NdPt2Si2 (space group I4/mmm) by mBEEF → magnetic moment per atom 0.70 μB per atom
SrCaPd2Ga (space group P2), 2 + 2 superlattice by DFT (r2SCAN) → electronic DOS in a window of about ±0.4 eV centered on the Fermi energy 0.453 states/eV per atom
Ca4LaLuGe2N2 (space group P4/mmm), 1 + 1 superlattice by BLYP → enthalpy of formation -0.98 eV/atom
Ca2MgH6 (space group P-3m1) by hybrid DFT (HSE06) → theoretical bandgap 2.96 eV
ordered RuSi0.5Ge0.5 (space group R-3m), 2 + 2 superlattice by DFT (r2SCAN) → volume 13.0 A^3/atom
Mn2Co2SiGe (space group P-3m1), 2 + 2 superlattice by DFT (r2SCAN) → magnetic moment per atom 1.41 μB per atom
BaLaLuO2 (space group Pmmn), 2 + 2 superlattice by BLYP (remark: doubtful: it includes the strain energy of another functional's geometry) → enthalpy of formation -2.33 eV/atom
Co2AlGaGe2 (space group P21/c), 2 + 2 superlattice by PET-OMat-S (machine-learned potential) → bulk modulus B_0 115 GPa
Hf4IrNi2Zn (space group R-3m) by DFT (r2SCAN) → volume 16.7 A^3/atom
Hf8VMo (space group P2/m), 1 + 1 superlattice by DFT (r2SCAN) → enthalpy of formation 0.06 eV/atom
Cs2MnCdBr6 (space group P-6m2), 2 + 2 superlattice by DFT (PBEsol) (remark: not the ground state) → enthalpy of formation -1.37 eV/atom
CaPbCu4O6 (space group Pmm2), 1 + 1 superlattice by hybrid DFT (HSE06) → electronic DOS in a window of about ±0.4 eV centered on the Fermi energy 0.220 states/eV per atom
CoNi (space group P4/nmm), 4 + 4 superlattice by MACE-MPA-0 (machine-learned potential) → volume 10.9 A^3/atom
NiPtAl4 (space group Pmmn), 2 + 2 superlattice by DFT (r2SCAN) → average distance between Ni and its 8 nearest neighbours 2.454 angstrom
AlB2-type TiB2 by DFT (r2SCAN) → enthalpy of formation -1.11 eV/atom [experimental value: formation enthalpy -324.1 kJ/mol (hexagonal)]
AgInSeTe (space group R3m) by DFT (r2SCAN) → lattice parameter a 4.483 angstrom, cell parameter along the c axis 21.59 angstrom, density 5.691 g/cm^3, nearest-neighbor distance averaged over all atoms 2.718 angstrom, average distance between Se and its 4 nearest neighbours 2.760 angstrom
MgMnSe2 (space group P4/mmm), 1 + 1 superlattice by PET-OMat-S (machine-learned potential) (remark: not the ground state) → Hill shear modulus 36.78 GPa, VRH-averaged elastic modulus E 91.31 GPa, ν_VRH 0.241, longitudinal sound velocity v_l (polycrystalline) 4.739 km/s, transverse acoustic velocity v_T in polycrystalline form 2.767 km/s, Debye temperature derived from elastic moduli 333.8 K
Pt2Pd2Fe3Co3 (space group Pmn21), 2 + 2 superlattice by PBEsol+DMFT → theoretical bandgap 0.00 eV
U2SbAsSe2 (space group P-4m2), 1 + 1 superlattice by BEEF-vdW (remark: doubtful: it includes the strain energy of another functional's geometry) → enthalpy of formation -0.93 eV/atom
MnCr (space group Pm-3m), 1 + 1 superlattice by DFT (PBEsol) → electronic DOS in a window of about ±0.4 eV centered on the Fermi energy 1.569 states/eV per atom, electron spin polarization in an energy window around E_F 10.39 %, largest atomic spin magnetic moment 0.386 Bohr magnetons
B4SbAsP2 (space group Pm), 2 + 2 superlattice by hybrid DFT (HSE06) → enthalpy of formation -0.11 eV/atom
RhCu4 (space group I4/m) by DFT (r2SCAN) (remark: doubtful: the average over energy may be far from the value at the Fermi level itself, and can even change the other way) → electronic DOS in a window of about ±0.4 eV centered on the Fermi energy 0.569 states/eV per atom
Mg2CoZn3 (space group R-3m) by DFT (PBEsol) → volume 14.7 A^3/atom
V2SnSb (space group Pmmm), 1 + 1 superlattice by DFT (PBEsol) → electronic DOS in a window of about ±0.4 eV centered on the Fermi energy 0.733 states/eV per atom